DFT results

Formula; Space group; Functional; Density of states within about 0.4 eV of the Fermi level [states/eV per atom]
ordered PdSi0.25Ge0.75; #6; r2SCAN meta-GGA; 0.250